1. TaNbSb2O10 in Pm, #6, under biaxial strain of -2.4% in the (001) plane: PBEsol unit cell dimension a 6.589 Å, b 3.732 Å, c-axis length 7.787 Å, mass per unit volume 6.092 g cm⁻³, avg. NN distance rNN 1.921 Å, minimum first-shell distance around Nb 1.863 Å